{"formula": "amorphous SiO2 with 4.1 OH/nm²", "case": "reaction [C4H9O3P]H* + MoOCl4 → [C4H9O3P]MoOCl3* + HCl at a full inhibitor layer of butylphosphonic acid (bound by BuPO3H2 + OH* → PC4H10O3* + H2O; 3.4 per nm²), 1.45 nm² periodic slab model", "xc": "rev-vdW-DF2//r2SCAN+rVV10", "remark": "not checked against measurements; an unconfirmed saddle; one patch of a glass that a learned potential made; the slab has a lower form", "transition-state energy (relative to the separated reactants) [eV]": 0.36, "activation barrier (from the adsorbed state) [eV]": 1.04}